DFT (PBEsol) gives the (11-20) surface of MnTe (manganese telluride) in P63/mmc (6.2 Å film) (remark: not the ground state) a mean nearest-neighbour (NN) spacing of 2.664 Å, a distance between the top and bottom atomic planes of the slab of 4.391 Å and a smallest interatomic separation of 2.654 Å.
DFT (PBEsol) gives the (110) surface of Ta2O5 (tantalum pentoxide) in Cmmm (7.4 Å film) a mean nearest-neighbour (NN) spacing of 1.888 Å, a distance between the top and bottom atomic planes of the slab of 5.925 Å and a smallest interatomic separation of 1.834 Å.
DFT (PBE) gives the IrO5W (110) surface in Amm2 (5.5 Å film) a mean nearest-neighbour (NN) spacing of 1.776 Å, a distance between the top and bottom atomic planes of the slab of 6.095 Å and a smallest interatomic separation of 1.705 Å.
DFT (PBEsol) gives the Co2Si2Zr (100) surface in I4/mmm (3.7 Å film) a mean nearest-neighbour (NN) spacing of 2.309 Å, a distance between the top and bottom atomic planes of the slab of 2.457 Å and a smallest interatomic separation of 2.213 Å.
DFT (PBE) predicts that the C3Hf4N (11-20) surface in R-3m (8.2 Å film) has a mean nearest-neighbour (NN) spacing of 2.211 Å, a distance between the top and bottom atomic planes of the slab of 6.497 Å and a smallest interatomic separation of 2.167 Å.
PBE+D3(BJ) gives an atomically thin sheet of ordered GaSe0.5S0.5 in P3m1 (3 layers) a mean nearest-neighbour (NN) spacing of 2.409 Å, a thickness between the outermost atoms of 20.32 Å and a mean interlayer distance of 7.801 Å.
r²SCAN+D3(BJ) predicts that an atomically thin sheet of S6SnTaTi in R3 (2 layers) has a mean nearest-neighbour (NN) spacing of 2.430 Å, a thickness between the outermost atoms of 8.609 Å and a mean interlayer distance of 5.785 Å.
PBE+D3(BJ) predicts that an atomically thin sheet of ordered In0.5Ga0.5Se in R3m (1 layer) has a mean nearest-neighbour (NN) spacing of 2.574 Å, a thickness between the outermost atoms of 5.134 Å and a lattice parameter a of 3.891 Å.
DFT (PBEsol) predicts that the HgMgS3Zn (11-20) surface in P3m1 (7.9 Å film) has a mean nearest-neighbour (NN) spacing of 2.357 Å, a distance between the top and bottom atomic planes of the slab of 6.792 Å and a smallest interatomic separation of 2.243 Å.
DFT (PBEsol) predicts that a slab model of the (110) surface of W (tungsten) (about 11 Å thick, with Mo for the outermost W) has a mean nearest-neighbour (NN) spacing of 2.657 Å, a thickness between the outermost atoms of 8.720 Å and a separation between a replacement atom and the closest atom in the rest of the thin film of 2.639 Å.
DFT (PBEsol) gives the tetragonal scheelite bismuth vanadate (001) surface in I41/a (8.7 Å film) a mean nearest-neighbour (NN) spacing of 1.823 Å, a distance between the top and bottom atomic planes of the slab of 7.492 Å and a smallest interatomic separation of 1.671 Å.
DFT (PBEsol) predicts that an atomically thin sheet of ordered GaTe0.5Se0.5 has a mean nearest-neighbour (NN) spacing of 2.489 Å, a thickness between the outermost atoms of 5.122 Å, a lattice parameter a of 3.909 Å, a b-axis length of 6.728 Å, an average distance from Te to its 3 nearest neighbors of 2.644 Å and an average distance from Se to its 3 nearest neighbors of 2.483 Å.
DFT (PBE) gives the trirutile iron tellurate (001) surface (9.0 Å film) (remark: not the ground state) a mean nearest-neighbour (NN) spacing of 1.885 Å, a distance between the top and bottom atomic planes of the slab of 7.389 Å and a smallest interatomic separation of 1.837 Å.
r2SCAN meta-GGA predicts that the ordered In0.5Ga0.5As (100) surface in Pmn21 (8.3 Å film) has a mean nearest-neighbour (NN) spacing of 2.479 Å, a distance between the top and bottom atomic planes of the slab of 6.948 Å and a smallest interatomic separation of 2.406 Å.
r2SCAN meta-GGA predicts that the ordered Ga0.5Al0.5N (11-20) surface in R3m (9.4 Å film) has a mean nearest-neighbour (NN) spacing of 1.859 Å, a distance between the top and bottom atomic planes of the slab of 7.959 Å and a smallest interatomic separation of 1.785 Å.
DFT (PBEsol) predicts that the hexagonal close-packed lutetium (0001) surface (10.7 Å film) has a mean nearest-neighbour (NN) spacing of 3.302 Å, a distance between the top and bottom atomic planes of the slab of 7.958 Å and a smallest interatomic separation of 3.302 Å.
DFT (PBEsol) gives the Co2InSb (100) surface in P21 (4.9 Å film) a mean nearest-neighbour (NN) spacing of 2.462 Å, a distance between the top and bottom atomic planes of the slab of 3.702 Å and a smallest interatomic separation of 2.355 Å.
DFT (PBEsol) gives the ReSiTi (10-10) surface in P-62m (7.8 Å film) a mean nearest-neighbour (NN) spacing of 2.477 Å, a distance between the top and bottom atomic planes of the slab of 6.124 Å and a smallest interatomic separation of 2.434 Å.
DFT (PBE) gives the KLaO6Ti2 (100) surface in I-42m (11.1 Å film) a mean nearest-neighbour (NN) spacing of 2.008 Å, a distance between the top and bottom atomic planes of the slab of 10.40 Å and a smallest interatomic separation of 1.786 Å.
DFT (PBEsol) gives Ge2HfO8Zr in I-4 a mean nearest-neighbour (NN) spacing of 1.838 Å and an average distance from Zr to its 8 nearest neighbors of 2.196 Å.
DFT (PBE) gives a (10-10) film of MnNbAs2 (about 9 Å thick, with Sn for the outermost As) a mean nearest-neighbour (NN) spacing of 2.541 Å, a thickness between the outermost atoms of 9.222 Å and a separation between a replacement atom and the closest atom in the rest of the thin film of 2.743 Å.
PBE+D3(BJ) predicts that a sheet of BiSbTe2Se in R3m (1 layer) has a mean nearest-neighbour (NN) spacing of 2.974 Å, a thickness between the outermost atoms of 7.361 Å and a lattice parameter a of 4.219 Å.
DFT (PBE) gives the rock salt hafnium nitride (110) surface (14.5 Å film) a mean nearest-neighbour (NN) spacing of 2.217 Å, a distance between the top and bottom atomic planes of the slab of 12.68 Å and a smallest interatomic separation of 2.140 Å.
DFT (PBEsol) gives the rock salt zirconium nitride (001) surface (11.4 Å film) a mean nearest-neighbour (NN) spacing of 2.234 Å, a distance between the top and bottom atomic planes of the slab of 9.237 Å and a smallest interatomic separation of 2.169 Å.